Co1 Ge1 Nb1 [Pnma]; r2SCAN meta-GGA (remark: the magnetic order is undecided); maximum on-site magnetic moment: 0.58 μB; magnetic polarization J: 0.00 T; absolute value of the spin polarization at EF: 0.00 %; lowest energy among non-FM spin configurations, referenced to FM: -3 meV per magnetic atom
F24 K4 Ru1 Sb3 [Pmmm]; PBE0 (remark: the magnetic order is undecided); maximum on-site magnetic moment: 1.68 μB; magnetic polarization J: 0.06 T; lowest energy among non-FM spin configurations, referenced to FM: 0.0 meV per magnetic atom
Cs3 Gd1 O6 Sc2 [P63/mcm]; r²SCANh (remark: the magnetic order is undecided); maximum on-site magnetic moment: 6.89 μB; magnetic polarization J: 0.40 T; lowest energy among non-FM spin configurations, referenced to FM: 0.0 meV per magnetic atom
Co3 Ge1 Sc2 [P63/mmc]; r2SCAN meta-GGA; maximum on-site magnetic moment: 1.64 μB; magnetic polarization J: 0.48 T; absolute value of the spin polarization at EF: 2 %; lowest energy among non-FM spin configurations, referenced to FM: 5 meV per magnetic atom
Mn6 O9 Sc2 [P-31m]; HSE06 hybrid DFT; maximum on-site magnetic moment: 4.15 μB; magnetic polarization J: 0.00 T; lowest energy among non-FM spin configurations, referenced to FM: -65 meV per magnetic atom
Ag8 As8 Eu1 O32 Sr7 [Cm]; r2SCAN meta-GGA (remark: the magnetic order is undecided); maximum on-site magnetic moment: 6.51 μB; magnetic polarization J: 0.09 T; lowest energy among non-FM spin configurations, referenced to FM: 0.0 meV per magnetic atom
Co3 Ga2 Ni1 [P4/mmm]; r2SCAN meta-GGA; maximum on-site magnetic moment: 2.19 μB; magnetic polarization J: 0.88 T; absolute value of the spin polarization at EF: 57 %; lowest energy among non-FM spin configurations, referenced to FM: 11 meV per magnetic atom
Al7 In1 Mn3 Sr1 Te16 [P1]; HSE06 hybrid DFT (remark: the magnetic order is undecided); maximum on-site magnetic moment: 4.54 μB; magnetic polarization J: 0.06 T; lowest energy among non-FM spin configurations, referenced to FM: -2 meV per magnetic atom